Relaxed structures from a DFT study of interstitial O at the 90° Shockley partial in Ge (Fd-3m)

They can include metastable forms and reference structures, such as a clean host or a free molecule. Learned potentials proposed many of the starting structures, and made any amorphous part.

The defect in the dipole's cell (Ge576O, charge +2), relaxed in r2SCAN:
577
Lattice="19.6666 -19.7399 -0.006 21.9507 19.7399 -0.0039 0 0 16.0607" pbc="T T T"
Ge 24.102 -13.56 0.041
Ge 17.183 -13.55 0.045
Ge 19.496 -12.735 0.037
Ge 26.371 -12.695 0.03
Ge 12.456 -10.276 0.031
Ge 14.795 -9.444 -0.004
Ge 10.134 -6.041 0.049
Ge 32.126 3.489 0.015
Ge 32.091 6.025 0.027
Ge 34.41 6.962 0.042
Ge 27.421 9.457 -0.004
Ge 29.759 10.292 0.028
Ge 15.833 12.705 0.035
Ge 22.717 12.748 0.04
Ge 18.104 13.569 0.043
Ge 25.03 13.566 0.049
Ge 21.935 -16.855 0.101
Ge 17.288 -16.014 0.087
Ge 7.803 -6.945 0.054
Ge 10.122 -3.519 0.073
Ge 33.147 -3.026 0.117
Ge 5.281 -2.87 0.117
Ge 36.925 2.899 0.093
Ge 9.043 3.027 0.119
Ge 4.542 3.724 0.103
Ge 17.997 16.027 0.099
Ge 24.923 16.03 0.096
Ge 20.271 16.866 0.105
Ge 39.615 -0.409 0.195
Ge 2.587 0.421 0.204
Ge 4.941 -0.409 0.271
Ge 37.259 0.436 0.269
Ge 9.488 0.649 0.551
Ge 32.583 -0.759 0.882
Ge 11.864 0.665 1.493
Ge 30.221 -0.712 1.614
Ge 16.448 -0.414 1.763
Ge 23.405 -0.405 1.825
Ge 18.807 0.412 1.824
Ge 25.766 0.419 1.766
Ge 29.774 -10.228 1.938
Ge 32.081 -7.092 1.935
Ge 25.208 -7.007 1.944
Ge 20.66 -6.163 1.941
Ge 27.504 -6.217 1.922
Ge 27.54 -3.789 1.889
Ge 20.774 -3.697 1.9
Ge 13.729 -3.63 1.9
Ge 29.833 -3.092 1.884
Ge 16.13 -2.864 1.892
Ge 23.106 -2.859 1.889
Ge 19.105 2.866 1.888
Ge 26.089 2.87 1.887
Ge 12.311 3.045 1.864
Ge 28.494 3.633 1.882
Ge 21.437 3.706 1.896
Ge 14.623 3.752 1.876
Ge 14.683 6.192 1.921
Ge 21.552 6.172 1.942
Ge 16.983 6.996 1.94
Ge 23.881 6.996 1.948
Ge 10.122 7.097 1.939
Ge 12.432 10.233 1.944
Ge 15.993 -12.744 2.047
Ge 22.951 -12.74 2.042
Ge 15.967 -10.269 2.008
Ge 22.906 -10.283 1.995
Ge 18.296 -9.454 1.995
Ge 11.29 -9.42 2.039
Ge 25.197 -9.45 1.983
Ge 18.331 -6.986 1.952
Ge 11.304 -6.911 2.044
Ge 34.356 -6.25 2.046
Ge 13.662 -6.114 1.958
Ge 28.557 6.12 1.951
Ge 30.917 6.913 2.02
Ge 17.004 9.445 1.984
Ge 30.925 9.426 2.032
Ge 23.916 9.464 1.996
Ge 19.296 10.284 1.995
Ge 26.244 10.28 2.006
Ge 19.256 12.745 2.044
Ge 26.219 12.755 2.05
Ge 18.475 -16.846 2.104
Ge 20.771 -16.023 2.099
Ge 13.667 -13.582 2.059
Ge 20.657 -13.563 2.051
Ge 6.592 -6.145 2.067
Ge 34.29 -3.818 2.109
Ge 6.511 -3.67 2.11
Ge 36.515 -2.887 2.113
Ge 8.83 -2.769 2.12
Ge 33.382 2.767 2.093
Ge 5.69 2.894 2.122
Ge 35.697 3.682 2.094
Ge 7.914 3.822 2.115
Ge 7.85 6.254 2.05
Ge 21.551 13.57 2.053
Ge 21.438 16.032 2.104
Ge 23.733 16.856 2.112
Ge 1.469 -0.417 2.204
Ge 40.738 0.428 2.194
Ge 36.164 -0.433 2.307
Ge 6.053 0.442 2.301
Ge 8.433 -0.327 2.489
Ge 33.804 0.356 2.603
Ge 12.93 -0.314 3.574
Ge 29.216 0.316 3.638
Ge 15.327 0.423 3.746
Ge 19.929 -0.417 3.838
Ge 26.839 -0.423 3.773
Ge 22.281 0.426 3.838
Ge 28.627 -9.452 3.949
Ge 28.624 -7.034 3.933
Ge 30.941 -6.333 3.935
Ge 24.104 -6.153 3.946
Ge 30.932 -3.933 3.905
Ge 17.28 -3.697 3.906
Ge 24.204 -3.691 3.908
Ge 19.638 -2.875 3.903
Ge 26.516 -2.874 3.887
Ge 12.559 -2.763 3.898
Ge 29.643 2.767 3.894
Ge 15.674 2.869 3.876
Ge 22.574 2.883 3.9
Ge 17.992 3.693 3.897
Ge 24.934 3.706 3.898
Ge 11.262 3.929 3.896
Ge 18.099 6.155 3.943
Ge 11.264 6.33 3.935
Ge 13.58 7.031 3.932
Ge 26.372 -12.695 4.046
Ge 12.453 -10.281 4.046
Ge 19.456 -10.274 4.008
Ge 26.335 -10.26 3.996
Ge 21.767 -9.451 3.997
Ge 14.791 -9.449 4.011
Ge 14.822 -6.964 3.97
Ge 21.796 -6.987 3.956
Ge 17.174 -6.166 3.954
Ge 32.074 6.047 4.049
Ge 25.039 6.174 3.951
Ge 20.408 6.992 3.952
Ge 27.392 6.972 3.961
Ge 13.58 9.451 3.953
Ge 20.441 9.457 3.998
Ge 27.421 9.457 4.009
Ge 15.872 10.26 3.997
Ge 22.752 10.282 4.007
Ge 29.759 10.289 4.039
Ge 15.838 12.696 4.05
Ge 21.936 -16.856 4.115
Ge 17.29 -16.019 4.104
Ge 17.18 -13.556 4.06
Ge 24.102 -13.561 4.056
Ge 19.493 -12.739 4.052
Ge 7.803 -6.946 4.067
Ge 10.133 -6.041 4.064
Ge 10.122 -3.519 4.088
Ge 33.153 -3.023 4.128
Ge 5.281 -2.869 4.13
Ge 36.933 2.88 4.113
Ge 9.043 3.026 4.134
Ge 32.088 3.522 4.06
Ge 4.543 3.724 4.119
Ge 34.406 6.954 4.058
Ge 22.718 12.748 4.054
Ge 18.107 13.566 4.059
Ge 25.03 13.566 4.063
Ge 18 16.024 4.115
Ge 24.924 16.03 4.11
Ge 20.275 16.864 4.12
Ge 39.632 -0.411 4.213
Ge 2.587 0.421 4.217
Ge 4.941 -0.409 4.285
Ge 37.281 0.421 4.283
Ge 32.718 -0.649 4.618
Ge 9.489 0.649 4.566
Ge 30.332 -0.658 5.537
Ge 11.865 0.664 5.508
Ge 16.448 -0.414 5.779
Ge 23.385 -0.404 5.85
Ge 18.808 0.412 5.84
Ge 25.736 0.424 5.796
Ge 27.524 -6.189 5.935
Ge 20.767 -3.699 5.919
Ge 27.579 -3.749 5.899
Ge 13.729 -3.629 5.914
Ge 29.891 -3.043 5.888
Ge 16.13 -2.864 5.907
Ge 23.095 -2.86 5.91
Ge 19.105 2.867 5.903
Ge 26.075 2.874 5.906
Ge 12.311 3.045 5.879
Ge 28.478 3.641 5.907
Ge 21.437 3.707 5.911
Ge 14.623 3.751 5.891
Ge 14.683 6.191 5.936
Ge 15.966 -10.27 6.023
Ge 22.912 -10.276 6.01
Ge 29.775 -10.231 5.954
Ge 18.295 -9.455 6.01
Ge 25.205 -9.438 5.998
Ge 32.086 -7.098 5.951
Ge 18.328 -6.987 5.968
Ge 25.223 -6.99 5.958
Ge 20.656 -6.165 5.958
Ge 13.661 -6.114 5.972
Ge 28.547 6.126 5.969
Ge 21.551 6.172 5.957
Ge 30.906 6.925 6.043
Ge 16.985 6.993 5.956
Ge 23.88 6.996 5.963
Ge 10.123 7.095 5.955
Ge 17.007 9.44 6
Ge 30.921 9.434 6.049
Ge 23.915 9.465 6.011
Ge 12.434 10.228 5.96
Ge 19.297 10.282 6.011
Ge 26.243 10.28 6.021
Ge 18.481 -16.847 6.12
Ge 20.775 -16.02 6.114
Ge 13.667 -13.584 6.074
Ge 20.659 -13.56 6.066
Ge 15.992 -12.745 6.061
Ge 22.955 -12.735 6.057
Ge 11.289 -9.42 6.054
Ge 11.304 -6.911 6.059
Ge 34.359 -6.253 6.055
Ge 6.591 -6.144 6.08
Ge 34.294 -3.82 6.116
Ge 6.511 -3.669 6.123
Ge 36.517 -2.887 6.126
Ge 8.83 -2.768 6.134
Ge 33.381 2.775 6.111
Ge 5.691 2.894 6.136
Ge 35.701 3.679 6.105
Ge 7.915 3.821 6.13
Ge 7.851 6.252 6.066
Ge 19.258 12.743 6.06
Ge 26.218 12.755 6.064
Ge 21.553 13.569 6.069
Ge 21.441 16.03 6.118
Ge 23.736 16.856 6.127
Ge 1.477 -0.417 6.221
Ge 40.75 0.428 6.211
Ge 36.164 -0.432 6.312
Ge 6.054 0.441 6.316
Ge 8.433 -0.327 6.503
Ge 33.786 0.339 6.517
Ge 12.93 -0.313 7.589
Ge 29.274 0.324 7.61
Ge 26.876 -0.414 7.768
Ge 15.328 0.423 7.762
Ge 28.628 -7.028 7.946
Ge 30.945 -6.328 7.945
Ge 30.946 -3.927 7.915
Ge 17.278 -3.697 7.923
Ge 24.215 -3.686 7.918
Ge 19.635 -2.874 7.921
Ge 26.532 -2.862 7.896
Ge 12.559 -2.762 7.913
Ge 19.923 -0.417 7.859
Ge 22.272 0.428 7.862
Ge 29.649 2.776 7.907
Ge 15.675 2.87 7.891
Ge 22.57 2.885 7.919
Ge 17.992 3.694 7.914
Ge 24.928 3.709 7.919
Ge 11.261 3.928 7.912
Ge 13.581 7.029 7.948
Ge 19.459 -10.271 8.023
Ge 26.338 -10.257 8.01
Ge 14.792 -9.446 8.026
Ge 21.77 -9.447 8.011
Ge 28.629 -9.447 7.963
Ge 14.822 -6.962 7.985
Ge 21.801 -6.983 7.97
Ge 17.173 -6.165 7.97
Ge 24.111 -6.148 7.959
Ge 18.099 6.156 7.961
Ge 25.035 6.177 7.969
Ge 11.264 6.329 7.951
Ge 20.409 6.992 7.969
Ge 27.386 6.977 7.98
Ge 13.582 9.449 7.969
Ge 20.441 9.457 8.015
Ge 27.418 9.461 8.025
Ge 15.874 10.258 8.01
Ge 22.753 10.281 8.024
Ge 21.941 -16.855 8.13
Ge 17.294 -16.018 8.117
Ge 17.183 -13.554 8.074
Ge 24.104 -13.559 8.071
Ge 19.496 -12.736 8.066
Ge 26.374 -12.692 8.061
Ge 12.454 -10.277 8.06
Ge 7.801 -6.938 8.082
Ge 10.133 -6.038 8.078
Ge 10.122 -3.517 8.102
Ge 33.166 -3.024 8.134
Ge 5.282 -2.871 8.146
Ge 36.936 2.881 8.125
Ge 9.042 3.026 8.15
Ge 32.088 3.536 8.073
Ge 4.546 3.725 8.133
Ge 32.076 6.059 8.063
Ge 34.409 6.959 8.071
Ge 29.754 10.301 8.052
Ge 15.842 12.693 8.061
Ge 22.718 12.747 8.071
Ge 18.108 13.566 8.073
Ge 25.031 13.565 8.079
Ge 18.003 16.024 8.127
Ge 24.924 16.029 8.127
Ge 20.277 16.864 8.133
Ge 39.634 -0.411 8.224
Ge 2.594 0.421 8.234
Ge 4.945 -0.41 8.301
Ge 37.283 0.421 8.29
Ge 32.715 -0.646 8.55
Ge 9.488 0.648 8.582
Ge 30.349 -0.655 9.536
Ge 11.864 0.664 9.523
Ge 16.447 -0.413 9.796
Ge 25.765 0.425 9.802
Ge 27.528 -6.184 9.948
Ge 20.774 -3.696 9.932
Ge 27.587 -3.743 9.91
Ge 13.729 -3.627 9.93
Ge 29.901 -3.038 9.896
Ge 16.129 -2.863 9.923
Ge 23.106 -2.856 9.922
Ge 23.404 -0.402 9.859
Ge 18.806 0.413 9.86
Ge 19.105 2.867 9.92
Ge 26.081 2.876 9.92
Ge 12.311 3.045 9.895
Ge 28.483 3.644 9.923
Ge 21.436 3.707 9.93
Ge 14.623 3.751 9.907
Ge 15.969 -10.266 10.037
Ge 22.915 -10.273 10.024
Ge 29.776 -10.229 9.968
Ge 18.298 -9.452 10.024
Ge 25.207 -9.434 10.012
Ge 32.088 -7.095 9.963
Ge 18.332 -6.984 9.982
Ge 25.227 -6.986 9.972
Ge 20.66 -6.161 9.972
Ge 13.662 -6.111 9.987
Ge 28.549 6.13 9.983
Ge 14.683 6.192 9.953
Ge 21.551 6.173 9.975
Ge 30.901 6.948 10.048
Ge 16.983 6.996 9.973
Ge 23.88 6.996 9.982
Ge 10.123 7.097 9.969
Ge 17.004 9.445 10.018
Ge 23.915 9.465 10.029
Ge 12.435 10.231 9.973
Ge 19.297 10.283 10.027
Ge 26.244 10.28 10.039
Ge 18.487 -16.844 10.13
Ge 20.78 -16.018 10.127
Ge 13.671 -13.578 10.087
Ge 20.662 -13.558 10.08
Ge 15.997 -12.74 10.075
Ge 22.957 -12.732 10.071
Ge 11.29 -9.413 10.067
Ge 11.304 -6.906 10.073
Ge 34.363 -6.256 10.065
Ge 6.592 -6.145 10.098
Ge 34.307 -3.826 10.119
Ge 6.511 -3.67 10.141
Ge 36.524 -2.882 10.138
Ge 33.386 2.785 10.108
Ge 35.707 3.686 10.115
Ge 7.914 3.822 10.145
Ge 7.85 6.254 10.081
Ge 30.919 9.449 10.059
Ge 19.256 12.743 10.075
Ge 26.219 12.755 10.082
Ge 21.552 13.569 10.085
Ge 21.439 16.03 10.134
Ge 23.735 16.856 10.142
Ge 8.83 -2.769 10.151
Ge 1.478 -0.417 10.234
Ge 40.752 0.43 10.222
Ge 5.69 2.894 10.153
Ge 36.166 -0.426 10.319
Ge 6.053 0.442 10.333
Ge 8.432 -0.327 10.52
Ge 33.783 0.339 10.452
Ge 12.928 -0.314 11.605
Ge 29.3 0.323 11.63
Ge 26.894 -0.41 11.785
Ge 15.325 0.423 11.778
Ge 30.95 -3.927 11.925
Ge 17.282 -3.694 11.937
Ge 24.222 -3.682 11.932
Ge 19.64 -2.872 11.934
Ge 26.54 -2.857 11.91
Ge 12.559 -2.763 11.93
Ge 19.933 -0.416 11.872
Ge 22.287 0.427 11.875
Ge 29.661 2.781 11.921
Ge 15.673 2.87 11.907
Ge 22.575 2.884 11.934
Ge 17.991 3.694 11.93
Ge 24.934 3.705 11.936
Ge 11.262 3.929 11.927
Ge 19.462 -10.267 12.037
Ge 26.338 -10.256 12.025
Ge 14.796 -9.439 12.039
Ge 21.773 -9.445 12.026
Ge 28.629 -9.447 11.977
Ge 14.825 -6.957 11.999
Ge 21.804 -6.98 11.984
Ge 28.629 -7.027 11.959
Ge 30.945 -6.328 11.958
Ge 17.177 -6.161 11.984
Ge 24.114 -6.145 11.973
Ge 32.089 3.593 12.045
Ge 18.098 6.156 11.977
Ge 25.039 6.174 11.986
Ge 11.264 6.33 11.966
Ge 13.581 7.033 11.964
Ge 20.408 6.993 11.985
Ge 27.392 6.972 11.999
Ge 13.58 9.453 11.985
Ge 20.441 9.458 12.031
Ge 27.421 9.458 12.043
Ge 15.87 10.267 12.03
Ge 22.752 10.282 12.04
Ge 21.936 -16.854 12.147
Ge 17.304 -16.012 12.127
Ge 24.103 -13.559 12.086
Ge 17.188 -13.548 12.088
Ge 19.5 -12.733 12.08
Ge 26.373 -12.692 12.076
Ge 12.458 -10.267 12.072
Ge 7.803 -6.943 12.101
Ge 10.133 -6.04 12.095
Ge 10.121 -3.519 12.119
Ge 33.176 -3.029 12.127
Ge 36.95 2.893 12.133
Ge 4.543 3.725 12.149
Ge 32.074 6.095 12.06
Ge 34.416 6.974 12.082
Ge 29.758 10.294 12.074
Ge 15.834 12.705 12.083
Ge 22.717 12.748 12.087
Ge 18.106 13.567 12.089
Ge 25.03 13.566 12.095
Ge 18 16.024 12.142
Ge 24.923 16.03 12.143
Ge 20.274 16.866 12.149
Ge 5.281 -2.87 12.163
Ge 39.635 -0.407 12.232
Ge 9.043 3.026 12.165
Ge 4.941 -0.409 12.318
Ge 2.587 0.421 12.251
Ge 37.288 0.428 12.299
Ge 32.715 -0.656 12.475
Ge 9.488 0.649 12.598
Ge 11.863 0.665 13.539
Ge 30.374 -0.655 13.563
Ge 16.448 -0.414 13.809
Ge 25.78 0.418 13.824
Ge 20.776 -3.693 13.945
Ge 27.592 -3.743 13.924
Ge 13.73 -3.629 13.945
Ge 29.908 -3.038 13.909
Ge 16.131 -2.864 13.938
Ge 23.107 -2.856 13.935
Ge 23.414 -0.402 13.877
Ge 18.808 0.412 13.871
Ge 19.105 2.867 13.934
Ge 26.09 2.87 13.937
Ge 12.31 3.045 13.91
Ge 28.495 3.633 13.945
Ge 21.437 3.707 13.943
Ge 14.623 3.752 13.922
Ge 22.914 -10.274 14.039
Ge 29.775 -10.227 13.983
Ge 18.306 -9.442 14.039
Ge 25.206 -9.435 14.027
Ge 32.082 -7.088 13.982
Ge 18.336 -6.977 13.997
Ge 25.227 -6.987 13.986
Ge 20.664 -6.157 13.986
Ge 27.528 -6.184 13.962
Ge 13.662 -6.114 14.003
Ge 33.431 2.909 14.039
Ge 28.557 6.12 14.001
Ge 14.683 6.193 13.967
Ge 21.552 6.172 13.989
Ge 16.983 6.997 13.987
Ge 23.881 6.996 13.996
Ge 10.123 7.098 13.984
Ge 17.003 9.445 14.032
Ge 23.916 9.464 14.043
Ge 12.434 10.236 13.99
Ge 19.295 10.285 14.042
Ge 20.773 -16.019 14.145
Ge 20.659 -13.559 14.096
Ge 13.694 -13.532 14.102
Ge 16.015 -12.715 14.089
Ge 22.955 -12.733 14.087
Ge 15.98 -10.248 14.052
Ge 11.291 -9.418 14.085
Ge 11.305 -6.91 14.089
Ge 34.352 -6.234 14.091
Ge 6.592 -6.145 14.114
Ge 34.288 -3.793 14.145
Ge 35.747 3.75 14.114
Ge 7.85 6.254 14.096
Ge 30.914 6.924 14.08
Ge 30.924 9.433 14.082
Ge 26.244 10.28 14.054
Ge 19.255 12.745 14.091
Ge 26.219 12.755 14.097
Ge 21.55 13.571 14.1
Ge 21.437 16.033 14.15
Ge 18.477 -16.843 14.15
Ge 6.511 -3.67 14.156
Ge 36.519 -2.882 14.153
Ge 8.83 -2.769 14.166
Ge 40.737 0.429 14.242
Ge 33.864 0.491 14.218
Ge 5.69 2.894 14.168
Ge 7.914 3.822 14.16
Ge 23.733 16.857 14.158
Ge 1.469 -0.416 14.252
Ge 36.185 -0.425 14.331
Ge 6.053 0.442 14.348
Ge 8.432 -0.327 14.535
Ge 12.929 -0.314 15.62
O 32.687 0.402 15.587
Ge 29.321 0.301 15.654
Ge 26.911 -0.424 15.806
Ge 15.327 0.423 15.792
Ge 24.218 -3.686 15.945
Ge 19.64 -2.873 15.949
Ge 26.537 -2.869 15.927
Ge 12.56 -2.763 15.944
Ge 19.93 -0.417 15.885
Ge 22.283 0.426 15.885
Ge 29.68 2.755 15.936
Ge 15.674 2.87 15.922
Ge 22.575 2.883 15.947
Ge 17.991 3.694 15.943
Ge 24.935 3.705 15.947
Ge 11.261 3.929 15.942
Ge 26.334 -10.26 16.04
Ge 28.626 -9.45 15.992
Ge 21.771 -9.448 16.042
Ge 14.824 -6.96 16.016
Ge 21.801 -6.983 15.999
Ge 28.62 -7.033 15.977
Ge 30.935 -6.327 15.978
Ge 17.176 -6.163 15.999
Ge 24.111 -6.15 15.989
Ge 30.926 -3.926 15.956
Ge 17.282 -3.696 15.952
Ge 18.098 6.156 15.99
Ge 25.04 6.173 15.999
Ge 11.264 6.331 15.981
Ge 13.58 7.033 15.978
Ge 20.408 6.993 15.999
Ge 27.393 6.971 16.011
Ge 13.579 9.453 16
Ge 20.441 9.458 16.045
Ge 15.87 10.267 16.042
Ge 19.46 -10.27 16.053
Ge 22.752 10.282 16.054
